{"formula": "CoNi3Pd4", "sg": "R3m", "xc": "MACE-MPA-0 (machine-learned potential)", "energy of formation [eV/atom]": 0.07}